DFT results

With SCAN+rVV10, we obtain for LiBeZrAu (F-43m) a direction-averaged hole mass mh (harmonic mean) of 1.117 m₀. Calculations on TlNbO4 (Pnc2) with DFT-r2SCAN yield a direction-averaged hole mass mh (harmonic mean) of 1.853 m₀.